Simulation summary

The (010) surface plane of La6NSe3S2 (C2/m, monoclinic) (12.3 Å thick layer) was studied in r2SCAN meta-GGA, where its DOS near E_F (about ±0.2 eV) equals 0.506 states/eV per atom.
The (010) surface plane of Mn2Ca2P2N (C2/m, monoclinic) (5.5 Å thick layer) was studied in GGA-PBEsol, where its DOS near E_F (about ±0.2 eV) equals 0.540 states/eV per atom, its spin polarisation of the electronic states near the Fermi level equals 4.44 % and its largest single-site spin moment (m_max) equals 1.398 μB.